Calculated properties

zircon (ZrSiO4), pair made of a substitutional phosphorus impurity at the silicon site and the zirconium vacancy, charge 0, spin 1/2, about C1 symmetry, nucleus: O with 1 Si at 1.63 Å and 2 Zr at 2.13 to 2.33 Å, 2.76 Å from the atom with the most spin / DD-PBE0 on HSE06 geometries (remark: this charge is never the stable one) / Fermi contact hyperfine coupling a_iso of ¹⁷O: -6.22 MHz / anisotropic ¹⁷O hyperfine coupling constant b (A∥ = a + 2b): -5.44 MHz / net unpaired spin inside the atomic Voronoi polyhedron: 0.028 electrons
OH-covered wurtzite ZnO(0001) with 5.6 bridging OH groups per nm², reaction O-H* + Ta(NMe2)5 → O-Ta(NMe2)4* + HNMe2 (first ligand exchange), lateral cell area of 1.08 nm² / HSE06-D3(BJ)//r²SCAN+rVV10 (remark: r2SCAN+rVV10 missed its lab check on barriers; the polar slab has an unscreened field) / E_a (relative to the adsorbed state): 0.32 eV / saddle-point energy relative to the separated reactants: -1.33 eV / reverse activation energy from the adsorbed products: 0.06 eV
Ge(110) surface with each topmost Ge atom bonded to one H atom, etch step (*Ge)(*GeH)Ge(OH)2 + HF(g) → (*Ge)GeF(OH)2 + *GeH2 (HF breaking the Ge-Ge chain bond; once the site has reacted with 1 H2O), 1.36 nm² slab model / r²SCAN+rVV10 (remark: this method missed its lab check on barriers; a higher saddle may lie on the way) / forward barrier from the adsorbed state: 1.73 eV / relative TS energy (separated reactants = 0): 1.11 eV / reverse barrier: 0.91 eV
CF2/GaN(10-10) with Ga–F capping on every top Ga and N–H capping on every top N, coverage 1.01 per nm², reacted: CF3 (with F from the surface, on Ga) / rev-vdW-DF2//r²SCAN+rVV10 (remark: not checked against measurements; other products may be lower) / adsorption energy of the reacted state relative to the gas-phase molecule (negative if exothermic): -1.36 eV
thermal AB-cycle ALD of Mo5Si3 (A = MoO2Br2, B = Si2H6) on Si-terminated Mo5Si3(110), doses: 10 Pa for 2 s then 100 Pa for 10 s, with 5 s purges / a mean-field microkinetic model on optB88-vdW//rev-vdW-DF2 (worse than guessing on published processes) (remark: this model missed its lab check; some by-products' volatility is assumed; saturation is unsure, as dense layers rebuild the surface; no growth of Mo5Si3, with solid SiO2 favoured; that may be false, as this functional puts deposition too far uphill) / net per-cycle Mo growth at 100 °C: 0.00 atoms/nm² / net per-cycle Si growth at 100 °C: 0.00 atoms/nm² / net per-cycle Mo growth at 200 °C: 0.00 atoms/nm² / net per-cycle Si growth at 200 °C: 0.00 atoms/nm² / net per-cycle Mo growth at 300 °C: 0.00 atoms/nm² / net per-cycle Si growth at 300 °C: 0.00 atoms/nm²
ordered Hf0.5Zr0.5O2 (Pc), pair made of a substitutional nitrogen impurity at the oxygen site and a substitutional titanium impurity at the hafnium site, polar orthorhombic phase, Hf and Zr in alternate (001) planes, charge 0, spin 1/2, on the O site with 2 Hf and 1 Zr at a mean 2.11 Å, about C1 symmetry, nucleus: O with 1 Hf at 2.05 Å, 1 Ti at 2.07 Å and 1 Zr at 2.16 Å, 2.62 Å from the atom with the most spin / PBEsol on HSE06 geometries (remark: this charge is never the stable one; the sign means little, as η is near 1) / ¹⁷O quadrupolar coupling constant C_Q: 1.16 MHz
amorphous Ga-Zn-O with Ga:Zn = 2:1, O atom (bonded to 2 Ga and 1 Zn; 3.35 Å from the defect) at interstitial H (charge +1; as a hydroxyl; nearest metals Ga at 2.5 Å, Ga at 2.6 Å, Ga at 2.7 Å, Zn at 2.9 Å and Ga at 2.9 Å) / DFT (r2SCAN) (remark: such values missed their lab check; a learned potential made the glass; includes a lasting rearrangement of the glass) / ¹⁷O QCC (C_Q): 5.22 MHz / quadrupolar asymmetry: 0.48
interstitial C at the Σ5 (310)[001] symmetric tilt grain boundary in bcc Mo, one C per 0.31 nm² of grain boundary, 0 K tensile test along the boundary normal without Poisson contraction, 52-site bicrystal, smallest width 5.2 Å, boundary separation 13 Å, strain referenced to the pristine bicrystal length, tensile positive / RPBE / normal stress σ at a strain of 13.5%: 25.7 GPa
CuAl2 (I4/mcm), randomly placed Zr atoms on Al sites, 9% of Al sites, equivalent to 6.2 per 100 total lattice sites / DFT (PBEsol) (remark: many defects may have changed form on relaxing; not fully relaxed) / closest Zr···Zr contact: 2.83 angstrom / d_min(Zr–Cu): 2.58 angstrom / d_min(Zr–Al): 2.74 angstrom / closest Cu···Cu contact: 2.37 angstrom / d_min(Cu–Al): 2.36 angstrom / closest Al···Al contact: 2.52 angstrom
an extra Mo atom in amorphous CaMgSi2O6, charge 0, mean over cells' lowest sites / PBEsol on r²SCAN geometries (remark: not checked against measurements; a learned potential made the glass) / solution energy with respect to elemental bulk Mo: 4.04 eV / solution energy referenced to the isolated Mo atom: -3.08 eV
reaction of Ga(CH3)3 with PH3 to form Ga(CH3)2(PH2) and CH4 in the gas phase / transition-state theory with Eckart tunneling on r²SCAN-D4//ωB97X-D3(BJ) (remark: the same calculation in ωB97M-V missed its lab check on rates) / base-10 logarithm of the limiting high-pressure rate constant k_∞ in cm³ molecule⁻¹ s⁻¹ at 100 °C: -24.7 / base-10 logarithm of the limiting high-pressure rate constant k_∞ in cm³ molecule⁻¹ s⁻¹ at 200 °C: -22.4 / base-10 logarithm of the limiting high-pressure rate constant k_∞ in cm³ molecule⁻¹ s⁻¹ at 300 °C: -20.7 / base-10 logarithm of the limiting high-pressure rate constant k_∞ in cm³ molecule⁻¹ s⁻¹ at 400 °C: -19.5
elementary step IrCl(CO)3* → IrCl(CO)2* + CO* on Ir(111) at an Cl precoverage of 6.8 nm⁻², lateral cell area: 1.03 nm² / RPBE//rev-vdW-DF2 (remark: the layer rearranges into a higher form than its reference, and a lower one may exist; the reactant is unbound in this method, so this means little) / energy barrier for the surface reaction from the adsorbed initial state: 0.47 eV
dissociation of adsorbed CH3CH2I into adsorbed C2H5 and I on O-precovered Ru(0001) (9.8 O atoms per nm²), lateral cell area: 1.02 nm² / rev-vdW-DF2 (remark: this method missed its lab check on clean surfaces' barriers; the layer rearranges into a higher form than its reference, and a lower one may exist; a structure isn't fully relaxed) / reverse barrier referenced to the products adsorbed separately: 1.30 eV
cyclo[CCCCHCHCH]* → CCHCHCHCC* on Rh(100) / r²SCAN+rVV10//rev-vdW-DF2 (remark: the same calculation in rev-vdW-DF2 missed its lab check) / energy barrier for the surface reaction from the adsorbed initial state: 0.73 eV
WC (P-6m2), free-standing 1.28 nm thick (0001) film, 9-atomic-layer slab, W termination on both surfaces, ordered O overlayer adsorbed on the upper one at a coverage of 6.8 atoms/nm², 300 K, current ∥ [11-20] / RPBE on rescaled r²SCAN geometries (remark: not checked against measurements) / ballistic conductance per unit width: 6.07 G₀/nm / area-normalized ballistic conductance: 0.366 ×10¹⁵ S/m² / area-normalized ballistic conductance relative to bulk: 1.33 / (σ/τ)/(σ/τ)_bulk at equal constant τ: 1.31 / G_bal/G_bal,clean along the same crystal direction: 0.912
gas-phase addition of H2S to WOF4 to form W(OH)(SH)F4 / CCSD(T)//ωB97X-D3(BJ) (remark: not checked against measurements; its basis overbinds saddles with such heavy atoms, so the barrier is probably too low) / activation enthalpy at 298 K relative to the separated reactants on the singlet surface: 117.0 kJ/mol
ferroelectric Pca21-phase HfO2 with uncompensated V_O (3.12% of O sites), (001) film, in-plane strain -2% (biaxial), Hf32O62 cell, uniform P → −P via Pbcm, O ions crossing cation planes / DFT (r2SCAN) (remark: not checked against measurements) / activation barrier for ferroelectric switching: 148.2 meV per formula unit / energy difference between the reversed and initial states at fixed dopant positions: 0.0 meV per formula unit / half the switched polarization along c: 67.2 μC/cm²
wurtzite AlN with Ca on 16.7% of the cation sites and Zr on 16.7% of the cation sites, (0001) film at +3% biaxial strain, one quasi-random Al32Ca8Zr8N48 cell, lowest unconstrained path found for polarization reversal in 48 formula units / HSE06 on r²SCAN+rVV10 geometries (remark: not checked against measurements) / activation barrier for ferroelectric switching: 33.8 meV per formula unit
amorphous SiO2 bearing 4.1 silicon-bound CH3 groups per square nanometer, surface Si atom (bonded to 2 O and C, and to N of the adsorbate; 1.5 Å below the adsorbate-free surface's top heavy atom) beside adsorbed atomic N, at a coverage of 0.69/nm² / r²SCAN on r²SCAN+rVV10 geometries (remark: one small patch, and a learned potential made the glass; at best metastable, as a reacted form is lower; a bond of the surface opens) / Q_Bader of Si (ground state): 3.06 e / Bader atomic charge q(Si) in the core-hole final state, hole charge counted: 2.83 e
Si2N2O (Cmc21), B on Si's site next to B on Si's site, charge -1, spin 1/2, about C1 symmetry, nucleus: O with 1 B at 1.47 Å and 1 Si at 1.61 Å, 2.51 Å from the atom with the most spin / DD-PBE0 on HSE06 geometries / Fermi contact hyperfine coupling a_iso of ¹⁷O: -5.88 MHz / anisotropic ¹⁷O hyperfine coupling constant b (A∥ = a + 2b): -4.36 MHz / ¹⁷O quadrupolar coupling constant C_Q: -6.86 MHz / net unpaired spin inside the atomic Voronoi polyhedron: 0.022 electrons
restructured clean β-Ga2O3(010) after a surface uptake of 10.2 HCl nm⁻², removal of one surface atom as H2O(g), A = 1.37 nm² per surface cell / RPBE//r²SCAN+rVV10 (remark: not checked against measurements; a rebuilt layer, which a real surface needn't reach; an upper bound) / lowest-energy removal cost among the sites examined, any ligands taken off the surface: 0.66 eV
the reaction Al(N(CH3)2)3* → Al(N(CH3)2)2* + N(CH3)2* on Al-terminated RuAl(100) precovered with 1.9 dmbd per nm², 1.61 nm² cell, dmbd: 2,3-dimethylbutadiene / harmonic transition-state theory on optB88-vdW//rev-vdW-DF2 (remark: the same calculation in rev-vdW-DF2 missed its lab check on clean surfaces' barriers; the layer rearranges into a higher form than its reference, and a lower one may exist; may be too fast, as any rise to the separated fragments isn't counted) / log10(k_f/s⁻¹) at 200 °C: -8.3 / log10(k_f/s⁻¹) at 300 °C: -5.3 / log10(k_f/s⁻¹) at 400 °C: -3.3 / log10 of the reactive sticking coefficient at 300 °C, neglecting site blocking by the layer: -14.3
interstitial O near the a-HfO2/a-InGaZnO4 interface, 0.0 Å into the amorphous HfO2 from interface 1, bonded to 2 O at charge +2, bonded to 1 Ga + 1 Hf + 1 Zn at charge -2, Fermi level at the VBM of amorphous InGaZnO4, against O2 molecules / DFT (r2SCAN) (remark: one site in one model; includes a wider rearrangement of the stack; the defect moves or rebonds away from this site; not checked against measurements) / ΔE_f, charge state 0: 0.37 eV / ΔE_f, charge state -1: 2.33 eV
amorphous Ga-Zn-O with Ga:Zn = 1:1, O atom (bonded to 2 Ga and 1 Zn; 2.85 Å from the defect) at an O vacancy (charge 0; the missing O was bonded to 1 Ga and 2 Zn; nearest metals Ga at 1.4 Å, Zn at 1.5 Å, Zn at 1.8 Å, Ga at 3.3 Å and Ga at 3.4 Å) / DFT (r2SCAN) (remark: such values missed their lab check; a learned potential made the glass; the sign means little, as η is near 1) / ¹⁷O QCC (C_Q): 4.32 MHz / quadrupolar asymmetry: 0.94